Computed values

| Compound | System | Method | Remark | Result |
|---|---|---|---|---|
| amorphous indium zinc oxide with an atomic In:Zn ratio of 5:1 | O atom (bonded to 2 In and 2 Zn; 3.66 Å from the defect) at an O vacancy holding two H (charge 0; as two H on metals; the missing O was bonded to 3 In; nearest metals In at 2.0 Å, In at 2.1 Å, In at 2.2 Å, In at 3.3 Å and Zn at 3.3 Å) | r2SCAN | such values missed their lab check; a learned potential made the glass | quadrupole coupling C_Q of ¹⁷O 3.34 MHz; field-gradient asymmetry η 0.50 |
| amorphous Ga-Zn oxide (Ga:Zn = 5:1) | O atom (bonded to 2 Ga and 1 Zn; 3.53 Å from the defect) at an O vacancy holding one H (charge -1; as H on metal; the missing O was bonded to 2 Ga and 1 Zn; nearest metals Ga at 1.6 Å, Ga at 1.6 Å, Zn at 2.3 Å, Ga at 2.9 Å and Ga at 3.1 Å) | HSE06 on r2SCAN geometries | such values missed their lab check; a learned potential made the glass; metals trap two of the electrons; the sign means little, as η is near 1 | quadrupole coupling C_Q of ¹⁷O 5.01 MHz |
| amorphous In-Ga-Zn oxide (In:Ga:Zn = 1:4:1) | O atom (bonded to 2 Ga and 2 Zn; 2.94 Å from the defect) at an O vacancy (charge 0; the missing O was bonded to 1 In, 2 Ga and 1 Zn; nearest metals Ga at 1.5 Å, Zn at 1.8 Å, In at 2.3 Å, Ga at 2.8 Å and Zn at 3.1 Å) | HSE06 on r2SCAN geometries | such values missed their lab check; a learned potential made the glass | quadrupole coupling C_Q of ¹⁷O 4.69 MHz |
| amorphous gallium zinc oxide with an atomic Ga:Zn ratio of 2:1 | O atom (bonded to 3 Ga and 1 Zn; 2.90 Å from the defect) at an O vacancy holding two H (charge +2; as one H on metal and a hydroxyl; the missing O was bonded to 2 Ga and 1 Zn; nearest metals Ga at 1.7 Å, Zn at 2.0 Å, Ga at 2.5 Å, Zn at 2.9 Å and Ga at 3.1 Å) | r2SCAN | such values missed their lab check; a learned potential made the glass; includes a lasting rearrangement of the glass | quadrupole coupling C_Q of ¹⁷O -3.62 MHz; field-gradient asymmetry η 0.75 |
| amorphous Ga2O3 (a-Ga2O3) | O atom (neighbours Ga at 1.83 Å (which has 4 O), Ga at 2.01 Å (5 O), Ga at 2.10 Å (5 O); 2.22 Å from the defect) at an O vacancy (charge +2; the missing O was bonded to 3 Ga; nearest metals Ga at 1.8 Å, Ga at 2.5 Å, Ga at 2.5 Å, Ga at 2.5 Å and Ga at 3.1 Å) | r2SCAN | such values missed their lab check; a learned potential made the glass; includes a lasting rearrangement of the glass | quadrupole coupling C_Q of ¹⁷O 6.03 MHz; field-gradient asymmetry η 0.45 |
| a-In–Ga–Zn–O with cation ratio In:Ga:Zn = 3:2:1 | O atom (bonded to 2 In, 1 Ga and 1 Zn; 2.73 Å from the defect) at interstitial H (charge -1; as H on metal; nearest metals Zn at 1.8 Å, In at 1.9 Å, Ga at 2.6 Å, Ga at 3.0 Å and In at 3.0 Å) | HSE06 on r2SCAN geometries | such values missed their lab check; a learned potential made the glass; usually not the lowest form at this charge | quadrupole coupling C_Q of ¹⁷O 2.88 MHz |
| a-In–Ga–Zn–O with cation ratio In:Ga:Zn = 2:1:2 | O atom (bonded to 2 Ga and 1 Zn; 3.00 Å from the defect) at an O vacancy (charge +2; the missing O was bonded to 2 In, 1 Ga and 1 Zn; nearest metals Zn at 2.0 Å, Ga at 2.5 Å, In at 2.6 Å, In at 2.7 Å and Ga at 2.8 Å) | HSE06 on r2SCAN geometries | such values missed their lab check; a learned potential made the glass | quadrupole coupling C_Q of ¹⁷O 5.64 MHz |
| amorphous indium gallium oxide with an atomic In:Ga ratio of 1:5 | O atom (bonded to 3 Ga; 3.98 Å from the defect) at an O vacancy holding one H (charge +1; as H on metal; the missing O was bonded to 3 Ga; nearest metals Ga at 1.7 Å, Ga at 2.1 Å, Ga at 2.2 Å, Ga at 3.4 Å and Ga at 3.6 Å) | HSE06 on r2SCAN geometries | such values missed their lab check; a learned potential made the glass; the structure isn't a minimum in HSE06 | quadrupole coupling C_Q of ¹⁷O 6.41 MHz |
| amorphous indium zinc oxide with an atomic In:Zn ratio of 1:3 | O atom (bonded to 1 In and 3 Zn; 2.64 Å from the defect) at an O vacancy holding two H (charge +2; as one H on metal and a hydroxyl; the missing O was bonded to 1 In and 3 Zn; nearest metals In at 1.9 Å, Zn at 2.2 Å, Zn at 2.2 Å, Zn at 2.3 Å and In at 3.3 Å) | LAK on r2SCAN geometries | such values missed their lab check; a learned potential made the glass | quadrupole coupling C_Q of ¹⁷O -1.66 MHz |
| a-In–Ga–Zn–O with cation ratio In:Ga:Zn = 1:3:6 | O atom (bonded to 4 Zn; 3.69 Å from the defect) at an O vacancy holding two H (charge 0; as two H on metals; the missing O was bonded to 2 Ga and 1 Zn; nearest metals Ga at 1.8 Å, Ga at 1.9 Å, Zn at 2.5 Å, Ga at 2.6 Å and Zn at 3.2 Å) | LAK on r2SCAN geometries | such values missed their lab check; a learned potential made the glass | quadrupole coupling C_Q of ¹⁷O 1.26 MHz |
| amorphous indium gallium oxide with an atomic In:Ga ratio of 2:1 | O atom (bonded to 2 In and 1 Ga; 2.89 Å from the defect) at interstitial H (charge -1; as a hydroxyl; nearest metals Ga at 2.5 Å, In at 2.6 Å, In at 2.7 Å, Ga at 2.8 Å and In at 3.5 Å) | LAK on r2SCAN geometries | such values missed their lab check; a learned potential made the glass; it may ionize in a larger cell; metals trap two of the electrons, and in HSE06 such forms are almost never as stable as charge +1 | quadrupole coupling C_Q of ¹⁷O 5.50 MHz |
| amorphous gallium zinc oxide with an atomic Ga:Zn ratio of 1:1 | O atom (bonded to 2 Ga and 1 Zn at 1.84 to 1.98 Å), non-defective cell, melt-quench realization 7 | LAK on r2SCAN geometries | such values missed their lab check; a learned potential made the glass | quadrupole coupling C_Q of ¹⁷O 4.47 MHz |
| amorphous indium zinc oxide with an atomic In:Zn ratio of 1:2 | O atom (bonded to 2 In and 1 Zn; 3.31 Å from the defect) at an O vacancy with one H 4.2 Å away (charge -1; as H on metal; the missing O was bonded to 2 In and 2 Zn; the metals nearest to the vacant site are In at 1.6 Å, Zn at 2.0 Å, Zn at 2.5 Å, In at 3.1 Å and Zn at 3.3 Å) | r2SCAN | such values missed their lab check; a learned potential made the glass; it may ionize in a larger cell; metals trap two of the electrons, and in HSE06 such forms are almost never as stable as charge +1 | quadrupole coupling C_Q of ¹⁷O -4.13 MHz; field-gradient asymmetry η 0.48 |
| amorphous InGaZnO4 quenched at 270 K/ps | O atom (neighbours Ga at 1.84 Å (which has 4 O), Zn at 1.99 Å (4 O), Zn at 2.04 Å (4 O); 1.84 Å from the defect) at an O vacancy with one H 4.0 Å away (charge +1; as H on metal; the missing O was bonded to 1 In and 2 Zn; the metals nearest to the vacant site are Zn at 1.8 Å, In at 2.2 Å, Zn at 2.3 Å, In at 2.8 Å and Ga at 3.1 Å) | LAK on r2SCAN geometries | such values missed their lab check; a learned potential made the glass; includes a lasting rearrangement of the glass; the sign means little, as η is near 1 | quadrupole coupling C_Q of ¹⁷O 2.62 MHz; field-gradient asymmetry η 0.91 |
| a-In–Ga–Zn–O with cation ratio In:Ga:Zn = 3:1:1 | O atom (bonded to 3 In; to 4 In without the defect; 2.44 Å from the defect) at an O vacancy with one H 2.8 Å away (charge -1; as H on metal; the missing O was bonded to 3 In and 1 Ga; the metals nearest to the vacant site are Ga at 1.4 Å, In at 2.0 Å, In at 2.5 Å, In at 3.6 Å and Ga at 3.9 Å) | LAK on r2SCAN geometries | such values missed their lab check; a learned potential made the glass; metals trap two of the electrons, and in HSE06 such forms are almost never as stable as charge +1 | quadrupole coupling C_Q of ¹⁷O 1.87 MHz |
| a-In–Ga–Zn–O with cation ratio In:Ga:Zn = 2:3:1 | O atom (bonded to 2 Ga and 1 Zn; 3.22 Å from the defect) at interstitial H (charge +1; as a hydroxyl; nearest metals Ga at 2.6 Å, In at 2.7 Å, In at 2.7 Å, Zn at 3.2 Å and Ga at 3.2 Å) | LAK on r2SCAN geometries | such values missed their lab check; a learned potential made the glass; includes a lasting rearrangement of the glass | quadrupole coupling C_Q of ¹⁷O 4.83 MHz |